First-principles data

With r²SCAN, we obtain for a (102)-oriented surface of orthorhombic CdCaO2 (Pnma) a surface energy per unit area of 1.02 J m⁻².
Calculations on a (110)-oriented surface of tetragonal SnCdRb2Te4 (I-42m) with r²SCAN+rVV10 yield a surface energy per unit area of 0.30 J m⁻².
With r²SCAN, we obtain for a (21-34)-oriented surface of rhombohedral Sn2AuP (R-3m) a surface energy per unit area of 0.57 J m⁻².
With r²SCAN, we obtain for a (120)-oriented surface of orthorhombic Cu2AgPS4 (Pmn21) a surface energy per unit area of 0.22 J m⁻².
Calculations on a (11-20)-oriented surface of hexagonal Al3RuZr2 (P63/mmc) with r²SCAN yield a surface energy per unit area of 1.92 J m⁻².
With r²SCAN, we obtain for the (111) surface of Sc2Ir5B3 (P4/mbm) (remark: perhaps lowered by a distortion) a surface energy per unit area of 1.91 J m⁻².
Calculations on a (11-3)-oriented surface of monoclinic Hg2TeS (Cm) with r²SCAN+rVV10 yield a surface energy per unit area of 0.29 J m⁻².
With r²SCAN, we obtain for the (001) surface of KHC5O4S2 (P21/c) a surface energy per unit area of 0.13 J m⁻².
Calculations on a (11-21)-oriented surface of C40 chromium disilicide (spin-paired calculation) with LDA yield a surface energy per unit area of 2.35 J m⁻².
With r²SCAN+rVV10, we obtain for the (100) surface of UB12 (Fm-3m) a surface energy per unit area of 3.34 J m⁻².
With r²SCAN, we obtain for the (10-1) surface of Ni2CrSe4 (Cm) a surface energy per unit area of 0.58 J m⁻².
With r²SCAN, we obtain for the (001) surface of Mn2FeCoP2 (Pmc21) a surface energy per unit area of 1.85 J m⁻².
Calculations on a (110)-oriented surface of cubic GaZnTi6 (Pm-3) with r²SCAN yield a surface energy per unit area of 2.15 J m⁻².
Calculations on a (211)-oriented surface of cubic Al3InAs4 (P-43m) with r²SCAN yield a surface energy per unit area of 1.02 J m⁻².
With r²SCAN, we obtain for a (102)-oriented surface of tetragonal AgBaSF (P4/nmm) a surface energy per unit area of 0.45 J m⁻².
With r²SCAN, we obtain for a (010)-oriented surface of orthorhombic lanthanum tantalum oxynitride (Fmmm) a surface energy per unit area of 1.53 J m⁻².
Calculations on a (10-11)-oriented surface of hexagonal Pd7B3 (P63mc) with r²SCAN yield a surface energy per unit area of 1.64 J m⁻².
With r²SCAN, we obtain for a (001)-oriented surface of tetragonal Ce4Li3O4S4 (I-42m) a surface energy per unit area of 0.81 J m⁻².
With r²SCAN, we obtain for a (20-1)-oriented surface of monoclinic Pd7Te3 (C2/m) (remark: perhaps lowered by a distortion) a surface energy per unit area of 0.45 J m⁻².
Calculations on a (010)-oriented surface of orthorhombic ZnBa2As2 (Ibam) with r²SCAN yield a surface energy per unit area of 0.36 J m⁻².
Calculations on a (111)-oriented surface of orthorhombic AlAg2Sr2 (Fdd2) with r²SCAN yield a surface energy per unit area of 0.66 J m⁻².
With r²SCAN, we obtain for a (010)-oriented surface of monoclinic Zn16Se15I (Cm) a surface energy per unit area of 0.22 J m⁻².
Calculations on a (10-10)-oriented surface of hexagonal Laves phase Be2Fe with r²SCAN yield a surface energy per unit area of 3.05 J m⁻².
With r²SCAN+rVV10, we obtain for the (01-12) surface of LuBi(BO3)2 (R-3) a surface energy per unit area of 0.98 J m⁻².